First-principles data

| Crystal | Case | Functional | Remark | Ni 2p3/2 BE shift from the substrate signal [eV] |
|---|---|---|---|---|
| bare (010) surface of NiSi (space group Pnma, b < a and b < c) | surface Ni atom (bonded to H and 5 Si, and to Si of the adsorbate; 0.2 Å above the adsorbate-free surface's top heavy atom) beside reacted SiH4 (split into SiH3 (on Ni and Si) and H (on Si)), coverage 0.89 per nm² | RPBE ΔSCF on r2SCAN+rVV10 geometries | its lab check passed, but had no case like this; the thin slab distorts; the surface is metastable, as it has a lower form; other products may be lower | -0.53 |